GaIn3B4As6Sb2 in P1, No. 1 by r²SCAN -> spectral reflectance at 589 nm 39.00 %, refractive index at 589 nm 4.218, k (589 nm) 0.658, refractive index at 193 nm 1.280, k (193 nm) 2.665
VIr2 in I41/amd, (001) surface, 11.5 Å film by r²SCAN -> nearest-neighbor distance averaged over all atoms 2.646 Å, slab thickness between the outermost nuclei 9.533 Å, shortest interatomic distance 2.621 Å
kotulskite (PdTe), tantalum incorporated on the palladium sublattice, 1 in 16 by r²SCAN -> DOS near EF (about ±0.4 eV) 0.556 states/eV per atom
Zn5Cu4Pd, film, in (110) orientation,, about 8 Å thick, with Mg for the outermost Zn by SG4 -> work function Φ 3.93 eV
ZnCu2Sr2O2S2(100) surface in I4/mmm, No. 139, 6.0 Å film by MS-PBEl -> E_vac − E_CBM 3.09 eV
SnScTe(100) surface in P4/nmm, No. 129, 10.1 Å film by DFT-LDA -> surface energy γ 0.98 J/m^2
ZnW4Ta5, film, in (101) orientation,, about 13 Å thick ({510} on the underlying cubic axes), with V for the outermost Ta by r²SCAN (remark: doubtful) -> work function Φ 3.85 eV
AlInN2 in Pmm2, No. 25, scandium incorporated on the indium sublattice (site 1 of 2), 1 in 12 by r²SCAN -> a 3.283 Å, lattice parameter b 10.16 Å, c-axis length 4.580 Å, average nearest-neighbor distance at the 4-coordinate dopant site 2.078 Å, change in average atomic volume -0.411 %
In2Pt in Fm-3m, No. 225, ruthenium incorporated on the platinum sublattice, 1 in 8 by PET-OMAD-S (machine-learned potential) -> substitution energy E_sub 1.88 eV
NbTa4 in I4/m, No. 87, neutral tantalum vacancy, 25-atom cell by r²SCAN -> DOS near EF (about ±0.4 eV) 1.262 states/eV per atom
AlAg2Ti(110) surface in P4/mmm, No. 123, 4.2 Å film by r²SCAN -> surface energy γ 1.29 J/m^2
AuPdPtTi(100) surface in I-4m2, No. 119, 7.9 Å film by r2SCAN+SOC (remark: doubtful: it includes the strain energy of another functional's geometry) -> surface energy γ 2.09 J/m^2
scrutinyite (PbO2), (010) slab, 14.8 Å film by HSE12s -> calculated direct gap Eg,dir 1.249 eV
Sr2AlBiO6 in I4/m, neutral Sr vacancy, 30-atom cell by r²SCAN -> average outward displacement of the defect's nearest neighbors 0.121 Å, greatest distance moved by any host atom 0.265 Å
MgSb2F8, neutral fluorine vacancy (site 3 of 3) in a sheet, 33-atom cell by HSE (remark: doubtful) -> E_vac − E_CBM 3.36 eV
HgTl2GeTe4 in I-42m, No. 121 by HISS -> calculated direct gap Eg,dir 1.083 eV